| Crystal | Symmetry | Theory | Result | measured |
|---|---|---|---|---|
| BaPbMo₂O₆ | Fm3̄m, cubic | DFT (r2SCAN) | ρ_calc 8.103 g cm⁻³; average nearest-neighbour interatomic distance 2.175 angstrom; unit-cell parameter a 8.033 angstrom; average distance from Ba to its 12 nearest neighbors 2.840 angstrom; average distance from Pb to its 12 nearest neighbors 2.840 angstrom | - |
| RbB₃S₅ | P1, triclinic | DFT (r2SCAN) | ρ_calc 2.324 g cm⁻³; average nearest-neighbour interatomic distance 1.991 angstrom; unit-cell parameter a 5.493 angstrom; b 6.081 angstrom; c 6.548 angstrom; average Rb-site bond length (16 nearest neighbors) 3.744 angstrom | - |
| VWNbC₃ | Imm2, orthorhombic | DFT (r2SCAN) | ρ_calc 9.848 g cm⁻³; average nearest-neighbour interatomic distance 2.139 angstrom; unit-cell parameter a 3.066 angstrom; b 4.346 angstrom; c 9.205 angstrom; average W-site bond length (6 nearest neighbors) 2.172 angstrom | - |
| Pb4Zn2Se3Te3 | Cm | DFT (PBEsol) | ρ_calc 7.393 g cm⁻³; average nearest-neighbour interatomic distance 2.741 angstrom; unit-cell parameter a 15.52 angstrom; b 4.214 angstrom; c 12.33 angstrom; angle β between the conventional lattice vectors a and c 118.4 ° | - |
| GeBi2Te4 | R3m | r2SCAN+rVV10 | ρ_calc 7.167 g cm⁻³; average nearest-neighbour interatomic distance 3.012 angstrom; unit-cell parameter a 4.298 angstrom; c 43.49 angstrom; average Bi-site bond length (6 nearest neighbors) 3.145 angstrom | GeBi2Te4 (trigonal, R-3m): density = 7.512 g/cm³ (X-ray density) |
| MgZnGe₂O₆ | C2/c, monoclinic | DFT (r2SCAN) | ρ_calc 4.974 g cm⁻³; average nearest-neighbour interatomic distance 1.798 angstrom; unit-cell parameter a 9.701 angstrom; b 9.017 angstrom; c 5.175 angstrom; angle β between the conventional lattice vectors a and c 102.5 ° | - |
| Ba₂Y₂O₅ | Ima2, orthorhombic | hybrid DFT (HSE06) | ρ_calc 5.324 g cm⁻³; average nearest-neighbour interatomic distance 2.275 angstrom; unit-cell parameter a 16.69 angstrom; b 6.403 angstrom; c 6.216 angstrom; average distance from Y to its 4 nearest neighbors 2.191 angstrom | - |
| V₄WFe | Cmmm, orthorhombic | DFT (r2SCAN) | ρ_calc 9.411 g cm⁻³; average nearest-neighbour interatomic distance 2.559 angstrom; unit-cell parameter a 4.175 angstrom; b 8.967 angstrom; c 4.180 angstrom; average Fe-site bond length (8 nearest neighbors) 2.560 angstrom | - |